DFT results

- Ag3Cu3Sn2 (Pmm2, no. 25), -1% (001) biaxial strain: PBEsol longest distance from Ag to its first shell of neighbours 3.035 Å, strain normal to the (001) plane 1.475 %
- Ag5CuSn2 (Pm, no. 6), ε_[001] = -1%, uniaxial: PBEsol longest distance from Ag to its first shell of neighbours 3.025 Å
- AgAlCu (Imm2, no. 44), under an applied pressure of 1.5 GPa: PBEsol longest distance from Ag to its first shell of neighbours 3.225 Å, change in volume -1.120 %
- Ag3AuCu2Sn2 (Amm2, no. 38), under an applied pressure of 10 GPa: PBEsol longest distance from Ag to its first shell of neighbours 2.912 Å, change in volume -7.165 %
- Ag3InO2 (Cmce, no. 64), -1.5% (100) biaxial strain: PBEsol longest distance from Ag to its first shell of neighbours 2.057 Å
- AgTaW3 (Cm, no. 8), ε_[001] = +2%, uniaxial: r2SCAN longest distance from Ag to its first shell of neighbours 3.245 Å, mean transverse strain -0.552 %
- AgIn (C2/m, no. 12), -3.6% (001) biaxial strain: r2SCAN longest distance from Ag to its first shell of neighbours 3.436 Å, strain normal to the (001) plane 2.718 %
- AuAgTe4 (P2/c), -1.5% biaxial strain in the (100) plane: PBEsol longest distance from Ag to its first shell of neighbours 3.068 Å, strain normal to the (100) plane 1.243 %